We ran r2SCAN on LaRhCu (space group P6̄m2, No. 187) and found that its electrons per atom (filled shells, La 5d) is 2.1, its band centre from the Fermi level (filled shells, La 5d) is -2.54 eV, its electrons per atom (filled shells, La 4f) is 0.2, its band centre from the Fermi level (filled shells, La 4f) is -1.89 eV, its electrons per atom (filled shells, Rh 4d) is 8.5 and its band centre from the Fermi level (filled shells, Rh 4d) is -2.10 eV. When C₈H₈Br₂CoN₄ (space group I4₁22, No. 98) is calculated with r2SCAN+rVV10, the electrons per atom (filled shells, H 1s) is 0.6, the band centre from the valence band top (filled shells, H 1s) is -6.52 eV, the electrons per atom (filled shells, Br 4p) is 5.7 and the band centre from the valence band top (filled shells, Br 4p) is -1.37 eV. We ran r2SCAN on Rb₂TlCd₂F₇ (space group I4/mmm, No. 139) and found that its electrons per atom (filled shells, Rb 4p) is 6.0, its band centre from the valence band top (filled shells, Rb 4p) is -8.08 eV, its electrons per atom (filled shells, Tl 6s) is 1.9, its band centre from the valence band top (filled shells, Tl 6s) is -2.02 eV, its electrons per atom (filled shells, Tl 6p) is 0.4 and its band centre from the valence band top (filled shells, Tl 6p) is -2.39 eV. We ran r2SCAN on TaRuPtCu (space group F4̄3m, No. 216) and found that its electrons per atom (filled shells, Cu 3d) is 9.7 and its band centre from the Fermi level (filled shells, Cu 3d) is -2.79 eV. We ran r2SCAN+rVV10 on ordered MgTe₀.₈S₀.₂ (space group I4̄m2, No. 119) and found that its electrons per atom (filled shells, Te 5s) is 1.9, its band centre from the valence band top (filled shells, Te 5s) is -9.88 eV, its electrons per atom (filled shells, Te 5p) is 5.3, its band centre from the valence band top (filled shells, Te 5p) is -1.38 eV, its electrons per atom (filled shells, S 3p) is 5.4 and its band centre from the valence band top (filled shells, S 3p) is -2.28 eV. When Sc4Bi2SbAs (space group P2/m) is calculated with r2SCAN+rVV10, the electrons per atom (filled shells, As 4p) is 4.1 and the band centre from the Fermi level (filled shells, As 4p) is -2.94 eV. We ran r2SCAN on KLiTmF5 (space group P21/c) and found that its electrons per atom (filled shells, K 3p) is 6.0, its band centre from the valence band top (filled shells, K 3p) is -9.05 eV, its electrons per atom (filled shells, Tm 5d) is 1.0, its band centre from the valence band top (filled shells, Tm 5d) is -2.04 eV, its electrons per atom (filled shells, F 2p) is 5.7 and its band centre from the valence band top (filled shells, F 2p) is -1.15 eV. When Na₃CmI₆ (space group C2, No. 5) is calculated with r2SCAN+rVV10, the electrons per atom (filled shells, Cm 6d) is 1.9, the electrons per atom (filled shells, Cm 5f) is 7.2, the band centre from the valence band top (filled shells, Cm 5f) is -2.56 eV, the electrons per atom (filled shells, I 5p) is 5.5 and the band centre from the valence band top (filled shells, I 5p) is -1.23 eV. We ran r2SCAN on Ba₂Ir₂Si₂B (space group C2/m, No. 12) and found that its electrons per atom (filled shells, B 2p) is 2.5 and its band centre from the Fermi level (filled shells, B 2p) is -3.45 eV. We ran r2SCAN on BaAg₄S₃ (space group Cmcm, No. 63) and found that its electrons per atom (filled shells, Ag 4d) is 9.8, its band centre from the valence band top (filled shells, Ag 4d) is -3.99 eV, its electrons per atom (filled shells, Ba 5p) is 6.0, its band centre from the valence band top (filled shells, Ba 5p) is -13.06 eV, its electrons per atom (filled shells, S 3p) is 5.1 and its band centre from the valence band top (filled shells, S 3p) is -2.81 eV. We ran r2SCAN on VCr₂Ge (space group Ama2, No. 40) and found that its electrons per atom (filled shells, V 3d) is 4.0, its band centre from the Fermi level (filled shells, V 3d) is -2.02 eV, its electrons per atom (filled shells, Cr 3d) is 5.2, its band centre from the Fermi level (filled shells, Cr 3d) is -2.18 eV, its electrons per atom (filled shells, Ge 4s) is 1.3 and its band centre from the Fermi level (filled shells, Ge 4s) is -10.11 eV. We ran r2SCAN on NiAuSn₄ (space group P2₁/c, No. 14) and found that its electrons per atom (filled shells, Sn 5p) is 2.5 and its band centre from the Fermi level (filled shells, Sn 5p) is -3.00 eV. When La₂GaGe₃ (space group Pmm2, No. 25) is calculated with r2SCAN, the electrons per atom (filled shells, Ga 4p) is 2.1, the band centre from the Fermi level (filled shells, Ga 4p) is -3.40 eV, the electrons per atom (filled shells, Ge 4s) is 1.3, the band centre from the Fermi level (filled shells, Ge 4s) is -8.89 eV, the electrons per atom (filled shells, Ge 4p) is 2.7 and the band centre from the Fermi level (filled shells, Ge 4p) is -3.33 eV. We ran r2SCAN on PtInGa₂ (space group Cmcm, No. 63) and found that its electrons per atom (filled shells, Ga 4s) is 1.1, its band centre from the Fermi level (filled shells, Ga 4s) is -6.47 eV, its electrons per atom (filled shells, Ga 4p) is 2.1 and its band centre from the Fermi level (filled shells, Ga 4p) is -4.03 eV. We ran r2SCAN on CuBr (space group Fm-3m) and found that its electrons per atom (filled shells, Cu 3d) is 9.9, its band centre from the valence band top (filled shells, Cu 3d) is -1.32 eV, its electrons per atom (filled shells, Br 4p) is 5.5 and its band centre from the valence band top (filled shells, Br 4p) is -4.76 eV. We ran r2SCAN+rVV10 on Rb₂Mo₃As₃ (space group P6̄m2, No. 187) and found that its electrons per atom (filled shells, Rb 4p) is 6.0, its band centre from the Fermi level (filled shells, Rb 4p) is -12.08 eV, its electrons per atom (filled shells, Mo 4d) is 5.2, its band centre from the Fermi level (filled shells, Mo 4d) is -2.23 eV, its electrons per atom (filled shells, As 4s) is 1.7 and its band centre from the Fermi level (filled shells, As 4s) is -10.56 eV.